Computed values

Task: estimate the r2SCAN result for CsZr9Se12 (P-62m, No. 189).
Answer: density 5.53 g cm⁻³, formation energy with respect to competing phases 80 meV/atom, E_coh 5.26 eV atom⁻¹ and N(EF) 0.79 per eV per atom

Task: estimate the HSE06 result for KGaSe2 (I4/mcm).
Answer: magnetization M 0.00 μB/atom

Q: What does r2SCAN give for VS (P63/mmc, No. 194)?
A: The density is 4.40 g cm⁻³, the formation energy with respect to competing phases is -95 meV/atom and the E_coh is 5.13 eV atom⁻¹.
In the lab, it shows a density of 4.89 g/cm³ (hexagonal, theoretical density).

Task: estimate the PBEsol result for Ca3La2Co6 (R-3m).
Answer: ΔEf 0.02 eV atom⁻¹

Task: estimate the r2SCAN result for a (0001)-oriented surface of Cu2SiO3 (P63/mmc, No. 194) (remark: may be polar).
Answer: specific surface energy 1.43 J/m^2

Q: What does r2SCANh give for AuZn16Ge8Si8As31 (P1, No. 1)?
A: The density is 5.18 g cm⁻³ and the formation energy with respect to competing phases is 45 meV/atom.

Task: estimate the HSE06 result for RaSi5PN9 (Cc, No. 9).
Answer: computed energy band gap 5.34 eV

Q: What does r2SCAN give for Co3B (I4/mcm, No. 140)?
A: The computed energy band gap is 0.00 eV.
Measurements on Co3B (Pnma) find a band gap of 0 eV (a metal, no gap).

Task: estimate the r2SCAN+rVV10 result for BeGeTeO6 (P42nm, No. 102).
Answer: computed energy band gap 2.41 eV

Task: estimate the r2SCAN result for a (100)-oriented surface of Mn2CrAl (Fm-3m, No. 225).
Answer: specific surface energy 1.75 J/m^2

Task: estimate the r2SCAN result for SnGe2Si7 (I-4m2, No. 119).
Answer: modulus of elasticity in shear 59 GPa and elastic modulus 143 GPa

Q: What does r2SCAN+rVV10 give for alpha-HgS?
A: The density is 8.11 g cm⁻³, the formation energy with respect to competing phases is -158 meV/atom and the E_coh is 2.15 eV atom⁻¹.
Experiment gives it a density of 8.187 g/cm³ (α (cinnabar)). Experiment gives HgS (phase not stated) a cohesive energy of 391 kJ/mol (heats of formation).

Task: estimate the r2SCAN+U result for Y11CuW12O48 (P1) (remark: the magnetic order is undecided).
Answer: magnetization M 0.14 μB/atom

Q: What does LDA give for a (10-1)-oriented surface of Au5Zn (C2/m, No. 12)?
A: The specific surface energy is 1.19 J/m^2.

Q: What does r2SCAN+rVV10 give for RbCu2TaTe2Se2 (Ama2, No. 40)?
A: The magnetization M is 0.00 μB/atom.

Q: What does r2SCAN give for a (01-1)-oriented surface of PbLa7GaAl7O24 (P1, No. 1)?
A: The specific surface energy is 1.55 J/m^2.